First-principles data

hexagonal HfPd₆Ge₃Si₃ (space group P6̄m2) by r2SCAN (remark: doubtful: it includes the strain energy of another functional's geometry) => E_form -0.30 eV atom⁻¹
monoclinic HfSi₃O₈ (space group C2), -1.6% uniaxial strain along [001] by PBE => lattice constant a 7.541 Å, b 7.689 Å, length of lattice vector c 7.482 Å, calculated density 2.991 g/cm^3, average nearest-neighbor distance ⟨dNN⟩ 1.653 Å, shortest Hf–neighbor distance in the first coordination shell 1.938 Å